First-principles data

InCuS₂ [Pnma, orthorhombic] was studied in r²SCAN shifted to the HSE06 gap, where its refractive index n (λ → ∞) equals 3.04, its optical permittivity ε_opt equals 9.24, its refractive index n (λ = 589 nm) equals 3.65, its birefringence Δn at long wavelengths equals 0.238, its refractive-index anisotropy at 589 nm equals 0.619 and its absorption threshold for vertical transitions at α = 1 μm⁻¹ equals 1.43 eV. Experiment gives InCuS2 (I-42d) a size of the birefringence of 0.0082 (ne < no). Experiment gives InCuS2 (chalcopyrite, I-42d) a refractive index of 2.6 and an electronic permittivity of 6.3 (from refractive index squared).